First-principles data

Q: What does LDA give for As$_{2}$SbSn [R3m, No. 160]?
A: The N(E) within ~0.4 eV of E$_{F}$ is 0.422 states/eV per atom.

Q: What does N12 give for Pd2Pt2Ni4SiGe3 [Pm] (remark: doubtful: it includes the strain energy of another functional's geometry)?
A: The heat of formation is -0.6 eV/atom.

Task: estimate the r²SCAN result for the neutral $\mathrm{V_{Na}}$ defect (site 1 of 2) in CdCl$_{6}$Na$_{2}$Pb [R3, No. 146] (supercell size: 30 atoms, reference: pure elements).
Answer: formation energy 4.8 eV

Task: estimate the HSE06 result for the $\mathrm{W_{Ca}}$ defect in fluorite CaF$_{2}$ (substitution level 1/8).
Answer: a 5.499 Å, average of the 8 shortest interatomic distances from the doping site 2.421 Å and relative variation of the volume per atom 1.649 %

Q: What does r2SCAN-L give for Ge$_{2}$W [Pnma, No. 62] (remark: doubtful: it includes the strain energy of another functional's geometry)?
A: The heat of formation is 0.1 eV/atom.

Q: What does r2SCAN+rVV10 give for Zr2O [Pnnm]?
A: The N(E) within ~0.4 eV of E$_{F}$ is 0.446 states/eV per atom.

Q: What does MGGAC give for a (100) slab of Al$_{5}$CaNiPd [Imm2, No. 44] (9.8 Å thick film)?
A: The work function φ is 4.2 eV.

Q: What does PBEsol+DMFT give for the neutral $\mathrm{V_{Ga}}$ defect (6-fold site) in Fe$_{6}$Ga$_{6}$Mn [Immm, No. 71] (supercell size: 26 atoms)?
A: The largest local d moment surviving at long times in the paramagnet is 3.386 Bohr magnetons and the largest instantaneous d-shell magnetic moment is 3.570 Bohr magnetons.

Q: What does PET-MAD-S 1.6 (machine-learned potential) give for a (100) slab of CGe$_{9}$ [Imm2, No. 44] (3.8 Å thick film)?
A: The surface formation energy is 0.9 J/m^2.

Q: What does EV93 give for a (100) film of Zn2In3 (about 11 Å thick)?
A: The work function φ is 3.6 eV.

Q: What does r²SCAN give for LiSbF6 [R-3]?
A: The computed direct gap E$_{g}$,dir is 6.260 eV.

Q: What does LDA give for a (001) slab of BIr [Pnma, No. 62] (8.1 Å thick film)?
A: The computed bandgap energy is 0.0 eV.

Q: What does PBEsol give for the neutral $\mathrm{V_{Se}}$ defect (site 3 of 3) in Ag$_{2}$FeGeSe$_{4}$ [Pmn2$_{1}$, No. 31] (supercell size: 32 atoms) (remark: doubtful)?
A: The net spin magnetic moment per cell is 0.447 Bohr magnetons and the largest atomic spin magnetic moment is 3.142 Bohr magnetons.

Task: estimate the vdW-DF2 result for F$_{3}$KLi$_{2}$ [I4/mmm, No. 139].
Answer: hole conductivity effective mass (directional harmonic mean) 2.143 m₀

Q: What does HSE06 give for a (10$\bar{1}$0) slab of Au$_{2}$MgY [P6$_{3}$/mmc, No. 194] (12.0 Å thick film)?
A: The computed bandgap energy is 0.0 eV.

Q: What does r²SCAN give for a (11$\bar{2}$0) slab of FGeSr [R$\bar{3}$m, No. 166] (8.1 Å thick film)?
A: The ionization energy is 3.3 eV.

Q: What does HSE06 give for the neutral $\mathrm{V_{Mg}}$ defect (site 4 of 4) in Mg$_{4}$Pt$_{5}$Sn$_{6}$ [Cm, No. 8] (supercell size: 45 atoms)?
A: The N(E) within ~0.4 eV of E$_{F}$ is 0.351 states/eV per atom.

Q: What does r²SCAN give for the (100) surface of Mg3ZnO4 [Imm2] (3.5 Å film)?
A: The surface formation energy is 1.3 J/m^2.

Task: estimate the r²SCAN result for a (101)-oriented slab of B$_{2}$Ta$_{3}$ (thickness ≈ 9 Å, V substituted for the outermost Ta).
Answer: work function φ 4.0 eV

Q: What does HSE06 give for NPtRhSr$_{2}$ [P4/mmm, No. 123]?
A: The N(E) within ~0.4 eV of E$_{F}$ is 0.224 states/eV per atom.

Q: What does PBEsol give for a (010) slab of MgSnSr [Pnma, No. 62] (4.9 Å thick film)?
A: The conduction band minimum below the vacuum level is 2.1 eV.

Q: What does LDA give for the neutral $\mathrm{V_{Mo}}$ defect (next to 12 Al) in Al$_{9}$Mo$_{2}$Pt [R3, No. 146] (supercell size: 48 atoms)?
A: The N(E) within ~0.4 eV of E$_{F}$ is 0.451 states/eV per atom.

Task: estimate the r²SCAN result for the $\mathrm{Cd_{Ga}}$ defect (site 1 of 4) in As$_{4}$Ga$_{4}$InN [R3m, No. 160] (substitution level 1/16).
Answer: a 3.919 Å, c 48.31 Å, average of the 4 shortest interatomic distances from the doping site 2.551 Å and relative variation of the volume per atom 1.025 %

Task: estimate the HSE06 result for the $\mathrm{Sn_{Zr}}$ defect in monoclinic O$_{2}$Zr [P2$_{1}$/c, No. 14] (substitution level 1/8).
Answer: energy of substitution 6.3 eV